{"formula": "free-standing (10-10)-cut membrane of corundum-structured Ga2O3 (R-3c) comprising 10 cationic layers", "case": "Miller indices referred to a 5.0 × 5.0 × 13.4 Å cell, 7 H2O adsorbed per 67 Å² surface cell on each side", "xc": "r2SCAN+rVV10", "remark": "not checked against measurements; some molecules are loosely bound and turn easily; sensitive to the arrangement of H", "average bond length of OH bonded to 3 cations on the surface with the lower vacuum level [angstrom]": 2.08, "average Bader charge of OH bridging 3 cations on the termination with the lower vacuum level [e]": -0.67, "mean Bader charge of H2O bound to no cations (at the face with the lower vacuum level) [e]": 0.01, "average bond length of 1-fold cation-coordinated H2O at the termination with the lower vacuum level [angstrom]": 1.98, "average Bader charge q(H2O) at sites with 1 nearest-neighbour cation on the face of lower vacuum level [e]": 0.02}